Simulation summary

Calculations on alpha-TeO2 (P41212) (under biaxial strain of +3% in the (100) plane, other dimensions fixed) with PBEsol yield a mean NN distance of 1.909 Å, a smallest first-neighbour distance of oxygen of 1.909 Å and a maximum first-shell bond length around oxygen of 2.143 Å.

With PBE, we obtain for LaScO3 (lanthanum scandium oxide) (P3m1) a m_h* (harmonic average over directions) of 2.005 m₀.